Calculated properties

Na2ThF6 [No. 189] by HSE06 -> theoretical least direct gap 9.10 eV, density 5.43 g/cm³, energy above competing phases -23 meV/atom
Hg3Se2Cl2 [I213] by HSE06 -> theoretical least direct gap 2.94 eV [experiment: band gap 3.2 eV]
Ra2NdBiO6 [C2/m] by HSE06 (remark: 4f levels left out) -> theoretical least direct gap 3.89 eV
Zn2GaPN4 [No. 82] by HSE06 -> theoretical least direct gap 4.46 eV
PdAs2O6 [No. 162] by r2SCANh -> theoretical least direct gap 3.24 eV, density 6.21 g/cm³
Li5Te2Br [No. 160] by HSEsol -> theoretical least direct gap 3.48 eV, density 3.38 g/cm³, energy above competing phases 43 meV/atom
TeOF2 [No. 4] by r2SCAN+rVV10 -> theoretical least direct gap 4.77 eV
As2Te3 [No. 31] by rev-vdW-DF2 -> theoretical least direct gap 1.00 eV [experiment: As2Te3 (C2/m): band gap 1.0 eV (298 K)]